Computed values

At the optB88-vdW//rev-vdW-DF2 level, the hydrogen adatom on the (211) face of rhodium with a pre-existing adlayer of 1.7 2,4-pentanedionate ligands per nm² (1.78 nm² cell, acac: acetylacetonate) (remark: the same calculation in rev-vdW-DF2 missed its lab check on clean surfaces) shows a formation energy E$_{f}$ with respect to gaseous H$_{2}$ of -0.53 eV.
At the HISS level, a near-interface oxygen vacancy in the Al$_{2}$O$_{3}$/In-terminated InAs(001) stack (1.1 Å into the amorphous Al2O3 from interface 2, the lower cation-terminated (001) face of InAs against Al2O3, at a site bonded to 2 Al + 1 In, Fermi level at the VBM of InAs, against O2 molecules) (remark: one site in one model; not checked against measurements) shows a defect formation energy in charge state 0 of 4.98 eV.
According to HISS, N replacing O near the interface between an Al$_{2}$O$_{3}$ overlayer and Al$_{0.25}$Ga$_{0.75}$N(0001) (1.7 Å into the amorphous Al2O3 from interface 2, the N face, (000-1), of Al0.25Ga0.75N against Al2O3, at a site bonded to 3 Al, Fermi level at the VBM of Al0.25Ga0.75N, against N2 molecules and O2 molecules) (remark: one site in one model; not checked against measurements) has a defect formation energy in charge state +1 of 4.46 eV and a defect formation energy in charge state 0 of 5.23 eV.
According to r²SCAN, O interstitial near the Si$_{2}$N$_{2}$O–Si(001) interface (0.3 Å into Si from interface 2, q=0 bonding 2 Si, q=-2 bonding 2 Si, E$_{F}$ at VBM(Si), O$_{2}$ molecule reservoir) (remark: one site in one model; its rebonding leaves an atom further out short of a bond; the defect moves or rebonds away from this site; not checked against measurements) has a defect formation energy in charge state -1 of -1.41 eV.
At the RPBE//rev-vdW-DF2 level, Al(acac)(CH$_{3}$)/Ru(10$\bar{1}$1) (acac: acetylacetonate) (remark: the same calculation in rev-vdW-DF2 missed its lab check) shows a ΔE$_{f}$ [Al(s), CH$_{4}$(g), H$_{2}$O(g), H$_{2}$(g) reference] of 4.32 eV.
At the HSE level, near-interfacial O_i defect in an a-Hf$_{0.5}$Zr$_{0.5}$O$_{2}$/a-SiO$_{2}$ stack (5.8 Å from interface 2 in a-Hf$_{0.5}$Zr$_{0.5}$O$_{2}$, bonded to 2 O for q = +2 and to 1 Hf + 2 Zr for q = -2, E$_{F}$ at the VBM of a-Hf$_{0.5}$Zr$_{0.5}$O$_{2}$, relative to O$_{2}$ molecules) (remark: one site in one model; not checked against measurements) shows a defect formation energy in charge state 0 of 0.88 eV.
At the r2SCAN+rVV10//rev-vdW-DF2 level, PtCp adsorbed on Pt(111) (remark: the same calculation in rev-vdW-DF2 missed its lab check) shows an E$_{f}$ [reference phases: Pt(s), CH$_{4}$(g), H$_{2}$(g)] of 5.57 eV.
According to optB88-vdW//rev-vdW-DF2, HfBr on the Hf/N-terminated (100) surface of HfN (remark: the same calculation in rev-vdW-DF2 missed its lab check) has an E$_{f}$ [reference phases: Hf(s), HBr(g), H$_{2}$(g)] of -1.04 eV.
According to r²SCAN, interstitial-type H defect near the interface of a monoclinic ZrO$_{2}$(001) layer on non-crystalline SiO$_{2}$ (interface 1, depth 0.4 Å (a-SiO$_{2}$), coordinated by 1 O at charge +1 and by 2 Zr at charge -1, E$_{F}$ = m-ZrO$_{2}$ VBM, H$_{2}$ reference molecules) (remark: one site in one model; the H stays a proton, with its electrons on the stack's own atoms; not checked against measurements) has a defect formation energy in charge state 0 of 1.25 eV.
According to RPBE//rev-vdW-DF2, SiHI$_{2}$* on Mo$_{3}$Si(110) (Si-terminated) with 5.9 O per nm² pre-adsorbed (periodic surface cell of 1.35 square nanometres) (remark: the same calculation in rev-vdW-DF2 missed its lab check on clean surfaces; the layer rearranges into a higher form than its reference, and a lower one may exist) has a formation energy w.r.t. HI(g) + SiH$_{4}$(g) + H$_{2}$(g) of -1.69 eV.
According to r2SCAN+rVV10//rev-vdW-DF2, HCO adsorbed on Mo(321) precovered with 1.8 acac per nm² (1.67 nm² cell, acac: acetylacetonate) (remark: the same calculation in rev-vdW-DF2 missed its lab check on clean surfaces; the layer has a lower arrangement that the search missed) has a formation energy w.r.t. CH$_{4}$(g) + H$_{2}$O(g) + H$_{2}$(g) of 0.19 eV.
According to RPBE//rev-vdW-DF2, SiH$_{3}$ on the Si-terminated PtSi(011) surface (axes b < a < c) with a precoverage of 10.1 F per nm² (periodic surface cell of 1.58 square nanometres) (remark: the same calculation in rev-vdW-DF2 missed its lab check on clean surfaces; the surface itself rearranges; the layer rearranges into a lower form than its reference; an adsorbed state may be short-lived; may include a further rebuilding of the surface) has an E$_{f}$ (vs. SiH$_{4}$(g), H$_{2}$(g)) of 0.36 eV and a change in adsorption energy relative to the clean surface (positive = weaker binding) of 0.95 eV.
At the optB88-vdW//rev-vdW-DF2 level, Ni(CH2CHCH)Cp adsorbed on Al-terminated Ni2Al3(10-11) (remark: the same calculation in rev-vdW-DF2 missed its lab check; some starts fell apart, so it may be short-lived) shows an E$_{f}$ [reference phases: Ni(s), CH$_{4}$(g), H$_{2}$(g)] of 6.56 eV.
At the HISS level, interstitial hydrogen near the interface between amorphous SiO$_{2}$ and monolayer MoS$_{2}$ (0.4 Å into the monolayer MoS2 from interface 1, bonded to 1 O at charge +1, bonded to 1 S at charge -1, Fermi level at the VBM of monolayer MoS2, against H2 molecules) (remark: one site in one model; not checked against measurements) shows a defect formation energy in charge state 0 of 1.46 eV and a defect formation energy in charge state -1 of 3.34 eV.
According to HISS, O-vacancy defect near the interface of an amorphous Y$_{2}$O$_{3}$ film on amorphous SiO$_{2}$ (d = 5.6 Å from interface 1 into a-SiO$_{2}$, local coordination 2 × Si, E$_{F}$ = E$_{V}$ (a-Y$_{2}$O$_{3}$), μ ref. O$_{2}$ molecule) (remark: one site in one model; includes a wider rearrangement of the stack; not checked against measurements) has a defect formation energy in charge state +1 of 4.40 eV.
At the r²SCAN level, a Si vacancy near the interface of nitrided SiO2 on Si(110) (4-fold Si-coordinated site in Si, 2.7 Å away from interface 1, E$_{F}$ = E$_{V}$(Si), μ from elemental Si) (remark: one site in one model; a nearby site is lower; a lower state of another sort isn't counted; not checked against measurements) shows a defect formation energy in charge state -2 of 4.90 eV.